DFT results

* Hf2ZrTiO8 [Pmm2], +2% biaxial strain parallel to (001): GGA-PBEsol volume 19.6 Å³/atom
* CdZnSSe [Pmm2]: MACE-MPA-0 (machine-learned potential) lowest optical phonon at the zone centre (negative if imaginary) 57.39 cm⁻¹